With r2SCAN+rVV10, we obtain for the reaction Ta(NMe2)5 → Ta(NMe2)4* + NMe2* (dissociative adsorption) on unpassivated Cu(111) surface (lateral cell area of 0.88 nm²) (remark: this method missed its lab check on barriers; crowded by its periodic images) an energy barrier measured from the adsorbed state of 1.22 eV, a ΔE‡ measured from the infinitely separated reactants of -0.10 eV, a reverse barrier of 0.71 eV and a ΔE‡_overall, largest rise from any state to a subsequent one of 1.22 eV.
Calculations on a nickel substitutional (NiC) in diamond (C) (charge 0, spin 1, about C3v symmetry, nucleus: Ni with 4 C at 1.76 to 1.77 Å, part of the defect and with the most spin) with HSE06 (remark: transition-metal guests' couplings missed their lab check; much of the isotropic part may be the PAW potential's error; the orbital term is left out, and may be large) yield a ⁶¹Ni principal hyperfine coupling constant of smallest magnitude of -21.6 MHz, a principal component of A(⁶¹Ni) with the second-largest absolute value of -21.6 MHz, a ⁶¹Ni A-tensor principal value of greatest magnitude of 103 MHz and a core-polarisation contribution to a_iso(⁶¹Ni) of 23.5 MHz.
Calculations on a lanthanum-on-hafnium substitution next to a fluorine-on-oxygen substitution (LaHf–FO) in ordered Hf0.5Zr0.5O2 (#7) (polar orthorhombic phase, Hf and Zr in alternate (001) planes, charge -1, spin 1/2, on the O site with 1 Hf and 2 Zr at a mean 2.11 Å, about C1 symmetry, nucleus: F with 2 Zr at 2.16 to 2.19 Å and 1 La at 2.44 Å, part of the defect, 2.16 Å from the atom with the most spin) with HSE06 (remark: in a test radical the isotropic part was over 25% off the all-electron value) yield a ¹⁹F isotropic hfc constant of -2.64 MHz and a ¹⁹F dipolar hyperfine coupling T (A∥ = A_iso + 2T) of 6.92 MHz.
With DD-PBE0 on HSE06 geometries, we obtain for a rhodium-on-gallium substitution (RhGa) in GaN (charge -1, spin 3/2, about C3v symmetry, nucleus: Ga with 4 N at 1.93 to 1.95 Å, 6.38 Å from the atom with the most spin, mean of 6 alike) (remark: the isotropic part lacks core polarization) a ⁶⁹Ga isotropic hyperfine coupling of 2.38 MHz and an axial hyperfine coupling constant b of ⁶⁹Ga (with A∥ = a + 2b) of 0.16 MHz.
Calculations on bcc Mo symmetric tilt Σ9 (221)/[1-10] GB with Ga solute (solute at the most compressed Mo site of the GB, 1 atom per 0.89 nm²) with r²SCAN (remark: this method missed its lab check) yield a segregation energy relative to a substitutional site in bulk Mo (negative = favorable segregation) of -0.99 eV.
With HSE06 ΔSCF on r2SCAN+rVV10 geometries, we obtain for a C atom (bonded to 3 H and C; one of 2 alike) of intact adsorbed iPrOH on clean (110) surface of InP (surface coverage 0.68 nm⁻²) (remark: not checked against measurements) a carbon 1s binding-energy shift relative to gas-phase (CH3)2CHOH C bonded to 3 H and C, averaged over 2 such atoms of -0.66 eV.
Calculations on Cu substituting for Co at the coincidence interface of Si-terminated CoSi2(111) with bcc Ta(110) (interfacial solute density of one atom per 1.22 nm², 5:8 surface cells in coincidence at 24.7°, tantalum layer strained by 0.5% and -1.5%) with RPBE (remark: not checked against measurements; an idealized interface, with no sites tried inside the Ta) yield a solute segregation energy to the energetically preferred site from a substitutional site in bulk CoSi2 (negative if bound) of -0.05 eV.
Calculations on an O atom (bonded to 1 Ga and 2 Zn; to 1 Ga and 3 Zn without the defect; 2.58 Å from the defect) at an O vacancy (charge 0; the missing O was bonded to 4 Zn; nearest metals Zn at 1.8 Å, Zn at 1.8 Å, Zn at 1.9 Å, Zn at 3.0 Å and Ga at 3.3 Å) in amorphous GaZnO_x (Ga/Zn = 1/1) with HSE06 on r2SCAN geometries (remark: such values missed their lab check; a learned potential made the glass) yield a ¹⁷O C_Q of 4.89 MHz.
Calculations on N(CH3)2(a) → CH3NCH2(a) + H(a) on Si-terminated Mo3Si(110) predosed to a coverage of 11.8 O atoms/nm² (lateral cell area: 1.35 nm²) with harmonic transition-state theory on RPBE//rev-vdW-DF2 (remark: the surface itself rearranges; the layer has a lower arrangement that the search missed) yield a log₁₀ of the forward rate constant k_f (s⁻¹) at 200 °C of 2.6, a log₁₀ of the forward rate constant k_f (s⁻¹) at 300 °C of 4.3 and a log₁₀ of the forward rate constant k_f (s⁻¹) at 400 °C of 5.5.
Calculations on a C atom (in CH3O3S; bonded to 3 H and S) of reacted MeSO3H (split into CH3O3S (on Ti) and H (on O)) on hydroxylated anatase TiO2(001) surface (4.7 terminal OH/nm²) (surface coverage 0.78 nm⁻²) with HSE06 ΔSCF on r2SCAN+rVV10 geometries (remark: its lab check passed, but had no case like this; the real surface's full reconstruction is left out; other products may be lower) yield a C 1s binding energy (referenced to the vacuum level of the adsorbate-free surface, calibrated to one measured line) of 291.75 eV.
Calculations on the reaction O-H* + O-Y(C5H5)2* → (O)2Y(C5H5)* + CpH (later ligand exchange; following O-H* + YCp3 → O-Y(C5H5)2* + CpH; the grafted Y is bonded to one O and one OH of the surface) on bixbyite-structure Y2O3(111) surface hydroxylated with 3.1 bridge-bonded OH per nm² (lateral cell area of 1.94 nm²) with r2SCAN+rVV10 yield a q_B(reacting O, TS) of -1.35 e, a q_B(reacting H, TS) of 0.27 e and a q_B(reacting Y, TS) of 2.06 e.
Calculations on the etch step *TiF3 + HF(g) → *TiF3-F + H (on 1 O), where F is shared with Ti, Sr and Sr (HF splitting its H-F bond; once the site has reacted with 3 HF) on bare TiO2-terminated tetragonal SrTiO3(001) (A = 1.21 nm² per surface cell) with ωB97M-V//r2SCAN+rVV10 (remark: not checked against measurements; the product isn't quite the equation's) yield a reverse barrier height referenced to an intermediate of 1.29 eV.
With r2SCAN+rVV10, we obtain for the band of the bend of CH bonded to two C and Hf (mixed with the C-C stretch of CH bonded to two C and Hf; the highest in wavenumber of 6 such; 2 modes per cell) at the reacting site after the step Si-H* + HfCp(NMe2)3 → Si-Hf(C5H5)(NMe2)2* + HNMe2 on (2×1)-reconstructed Si(100) surface with each dimer atom capped by a single H (A_cell = 1.2 nm²) (remark: not checked against measurements; the product may have lower forms) an infrared intensity per cell for polarization perpendicular to the surface of 4.4 km/mol.
Calculations on the O atom (of those within 4 Å) whose 1s level changes most at interstitial H (charge -1) in amorphous InGaO_x (In/Ga = 3/1) with HSE06 ΔSCF on r2SCAN geometries (remark: not checked against measurements; a learned potential made the glass; without the cell's charged background, about 0.2 eV higher per unit of positive charge; some sites may ionize in a larger cell; some sites aren't minima in HSE06; some sites include a lasting rearrangement of the glass; most sites probably have a lower form) yield an average O 1s chemical shift for oxygen bonded to 4 In (8 sites, relative to the mean oxygen binding energy in the defect-free film) of -0.62 eV and a mean O 1s binding-energy shift of the 3 sites coordinated by 1 In and 2 Ga, referenced to the mean for O in the defect-free film of 0.20 eV.
Calculations on the aqueous cleavage of the Ge-Ge bond of GeH(GeH3)(OH)-GeH3 (a cluster model of germanium) by OH⁻ with N(CH3)4⁺ (3 further explicit waters, etchant at 1 mol/L, its parts already together, associative path) with PBE0-D3(BJ)/SMD//B3LYP-D4 (remark: this method missed its lab check; the vibrations don't confirm a saddle) yield a Gibbs free energy of TS2 (Ge–Ge bond cleavage) relative to the separated reactants at 25 °C of 66.0 kJ mol⁻¹.
With r2SCAN+rVV10, we obtain for 6-atom Ag nucleus on a Rh(111) substrate (lowest-energy isomer identified, without surface reaction) (remark: this method missed its lab check; the slab's magnetism may be an artefact; a cluster changed between flat and heaped in this method) a per-atom dissociation energy of the supported cluster into isolated adatoms of 0.28 eV, a detachment energy of one atom to an isolated adatom of 0.43 eV, an energy per atom relative to the bulk metal of 0.03 eV, a binding energy per atom relative to free atoms (positive = bound) of 3.15 eV, an energy cost of dividing into two surface-bound clusters with 4 and 2 atoms of 0.65 eV and an energy cost of dividing into two surface-bound clusters with 3 and 3 atoms of 0.62 eV.
Calculations on a C atom (in C3H9Si; bonded to 3 H and Si; one of 3 alike) of the adsorbed product of the step SiMe3(NMe2) → SiMe3* + NMe2* on clean (110) surface of InAs (surface coverage 0.64 nm⁻²) with HSE06 ΔSCF on r2SCAN+rVV10 geometries (remark: not checked against measurements; the product may have lower forms) yield a XPS chemical shift of C 1s with respect to C bonded to 3 H and one Si in gaseous (dimethylamino)trimethylsilane of -0.93 eV.
Calculations on the gas-phase silylation MoH2Cp2 + SiH4 → MoH2(SiH3)Cp + CpH with ωB97X-D3(BJ) (remark: an atom bridges the metal and another atom in the product) yield a newly formed Mo–Si bond distance in product 1 of 2.33 Å, a Mayer bond index for the Mo-Si bond formed in the first product of 1.07 and a first product's Hirshfeld charge on molybdenum of 0.31 e.
Calculations on a gain peak (mostly the O-H stretch of hydrogen-bonded OH bonded to two Hf) in the infrared difference spectrum (after less before, reacting groups only, field normal to the surface, 20 cm-1 line width) of the step O-H* + SiMe3(NMe2) → O-SiMe3* + HNMe2 on a-HfO2 surface at a coverage of 6.7 OH/nm² (A_cell = 1.2 nm²) with r2SCAN+rVV10 (remark: such values missed their lab check in r2SCAN+rVV10; one small patch, and a learned potential made the glass; the product may have lower forms) yield a ν̃_harm of 3449 cm-1.
Calculations on AlClF* → AlCl* + F* on the Al-terminated Ni2Al3(10-11) surface with r2SCAN+rVV10//rev-vdW-DF2 (remark: the same calculation in rev-vdW-DF2 missed its lab check) yield an activation energy from the adsorbed reactant of 0.33 eV.
With harmonic transition-state theory on rev-vdW-DF2, we obtain for SiHCl3(a) → SiCl3(a) + H(a) on Si-terminated TaSi2(10-12) predosed to a coverage of 7.9 Cl atoms/nm² (lateral cell area: 1.53 nm²) (remark: this method missed its lab check on clean surfaces' barriers; the surface itself rearranges; the layer rearranges into a lower form than its reference; counts from the reactant's rearranged layer; the top may be too high, as its layer is in a higher form than the reactant's; may include a further rebuilding of the surface; may be too fast, as any rise to the separated fragments isn't counted) a log₁₀ of the forward rate constant k_f (s⁻¹) at 200 °C of -3.1, a log₁₀ of the forward rate constant k_f (s⁻¹) at 300 °C of -0.4 and a log₁₀ of the forward rate constant k_f (s⁻¹) at 400 °C of 1.4.
Calculations on Ir on Ta's site in Ta3N5 (Cmcm) (on the 8f site with 6 N neighbours at a mean 2.09 Å) with DD-RSH-CAM (remark: spin-orbit coupling matters here, and is left out; less sure for a partly filled d or f shell) yield a (2+/−) defect level above the top of the valence band of 1.08 eV, a (2+/−) defect level below the bottom of the conduction band of 1.23 eV, a (−/2−) defect level above the top of the valence band of 1.58 eV and a (−/2−) defect level below the bottom of the conduction band of 0.73 eV.
Calculations on an iron-on-silicon substitution (FeSi) in zinc-blende Si0.5Ge0.5 (an ordered alloy, charge -1, spin 5/2, about Td symmetry, nucleus: Si with 4 Ge at 2.39 to 2.40 Å, 7.85 Å from the atom with the most spin, mean of 12 alike) with DD-PBE0 on HSE06 geometries (remark: the ground state is unsure) yield an atomic spin population (Voronoi partitioning) of 0.010 electrons.
With ωB97M-V/C-PCM//B3LYP-D4, we obtain for the aqueous cleavage of the Ge-Si bond of Ge(OH)2-Si on an edge of a ten-atom cage cut from silicon and capped with H, as on a (100) face, with Si elsewhere (a cluster model of SiGe) by OH⁻ (3 extra explicit H2O, [etchant] = 1 M, associative pathway) (remark: this method missed its lab check; no saddle was found, so a constrained structure stands in for it) a Gibbs energy at 25 °C of the second transition state, where the germanium–silicon bond breaks, referenced to infinitely separated reactants of 37.6 kJ mol⁻¹.